Computed values

Compound & Space group & Theory & Remark & Energy of formation [eV/atom] & observed \\
\hline
Fe5Co2Ni3 & P2/m & GGA-PBEsol & - & 0.00 & - \\
TiMoCo$_{3}$Al$_{3}$ & R$\bar{3}$m & r2SCAN meta-GGA & - & -0.21 & - \\
PtPdSi & F$\bar{4}$3m & GGA-PBE & - & 0.01 & - \\
wurtzite ZnS & P63mc & GGA-PBE & - & -0.80 & ZnS (phase not stated): formation enthalpy -206 kJ/mol, or -1.07 eV/atom (298 K) \\
InAlSe$_{3}$ & R3c & GGA-PBEsol & doubtful: it includes the strain energy of another functional's geometry & -0.61 & - \\
LiRhSc$_{2}$ & Fm$\bar{3}$m & MS2 & doubtful: it includes the strain energy of another functional's geometry & -0.52 & - \\
Ga$_{4}$N$_{3}$Sb & P3m1 & PET-OMat-S (machine-learned potential) & - & -0.27 & - \\
Y$_{2}$Se$_{2}$Te & I$\bar{4}$m2 & WC & doubtful: it includes the strain energy of another functional's geometry & -1.50 & - \\
GaAl2Sb3 & Cm & GGA-PBEsol & - & -0.11 & - \\
Pb$_{2}$ZrTiO$_{6}$ & I4mm & GGA-PBE & - & -2.41 & - \\
HfMoO4 & P21/c & DFT-LDA & doubtful: it includes the strain energy of another functional's geometry & -3.00 & - \\
NaPt4Sb2 & R-3m & SevenNet-0 (machine-learned potential) & - & -0.35 & - \\
Ti$_{2}$IrRuSi$_{4}$ & Pm & GGA-PBE & doubtful: it includes the strain energy of another functional's geometry & -0.52 & - \\
Hf2TaTiO8 & Pmm2 & DFT-LDA & doubtful: it includes the strain energy of another functional's geometry & -3.49 & - \\
NaLaHf$_{2}$O$_{6}$ & P4/mmm & SevenNet-0 (machine-learned potential) & - & -3.29 & - \\
Nb$_{2}$O$_{5}$ & Pmmn & DFT-LDA & doubtful: it includes the strain energy of another functional's geometry & -3.04 & Nb2O5 (phase not stated): formation enthalpy -462.96 kcal/mol (298 K) \\
CoPtAl2 & P4/mmm & RPBE & doubtful: it includes the strain energy of another functional's geometry & -0.71 & - \\
TiMoS$_{2}$Se$_{2}$ & P3m1 & DFT-LDA & doubtful: it includes the strain energy of another functional's geometry & -1.03 & - \\
Sr$_{5}$Zr$_{3}$Si$_{8}$ & C2 & SCAN & doubtful: it includes the strain energy of another functional's geometry & -0.41 & - \\
RbClF$_{2}$ & R$\bar{3}$m & PET-MAD-S 1.6 (machine-learned potential) & - & -1.82 & - \\
PbSnS$_{2}$ & R3m & DFT-LDA & - & -0.35 & - \\
MgZnCu & Imma & PET-MAD-S 1.6 (machine-learned potential) & - & -0.23 & - \\
AgGaSeS & I2$_{1}$2$_{1}$2$_{1}$ & GGA-PBE & - & -0.48 & - \\
Eu4Pd8Cu4C & P4/mmm & PBE+U & - & -0.17 & - \\